Computed values

When HfNCl (β, R-3m) is measured, the band gap is 3.5 eV (indirect, approximate). When hafnium nitride chloride in Pmmn, No. 59 is calculated with r2SCAN50, the theoretical energy gap is 6.1 eV.